DFT results

formula & system & functional & remark & thermodynamic threshold energy at 0 K [eV] \\
\hline
gas-phase dissociative ionization e⁻ + HfCl(NMe2) → HfCl + NMe2⁺ + 2 e⁻ & - & r²SCAN-D4//ωB97X-D3(BJ) & not checked against measurements; the spin-orbit correction may lower a closed shell slightly too much; a ground state's spin is unsure; the ion is taken intact, though it has a lower isomer & 12.68 \\
gas-phase dissociative electron attachment e⁻ + GaMe2(Me-amd) → GaMe2 + Me-amd⁻ & Me-amd: N,N'-dimethylacetamidinato & PBE0-D3(BJ)//ωB97X-D3(BJ) & not checked against measurements & 2.47 \\
the gas-phase dissociative ionization e⁻ + LuCl3 → LuCl2⁺ + Cl + 2 e⁻ & - & ωB97M-V//ωB97X-D3(BJ) & not checked against measurements & 12.18 \\
F⁺ fragment ion production via e⁻ + CH$_{2}$FCHF$_{2}$ → CHF$_{2}$CH$_{2}$ + F⁺ + 2e⁻ in the gas phase & parent molecule: 1,1,2-trifluoroethane & CCSD(T)//ωB97X-D3(BJ) & - & 22.05 \\
the gas-phase dissociative ionization e⁻ + GaMe2(GeH3) → GaMe(GeH3)⁺ + CH3 + 2 e⁻ & - & PBE0-D3(BJ)//ωB97X-D3(BJ) & not checked against measurements & 9.09 \\
dissociative attachment process e + TeHF → H + TeF⁻ in the gas phase & - & ωB97M-V//ωB97X-D3(BJ) & not checked against measurements & 0.47 \\
dissociative attachment process e + MoF$_{2}$Cl$_{2}$ → F + MoFCl$_{2}$⁻ in the gas phase & - & PBE0-D3(BJ)//ωB97X-D3(BJ) & not checked against measurements & 2.47 \\
Cl⁺ fragment ion production via e⁻ + SiHFClBr → SiHFBr + Cl⁺ + 2e⁻ in the gas phase & - & PBE0-D3(BJ)//ωB97X-D3(BJ) & not checked against measurements & 17.68 \\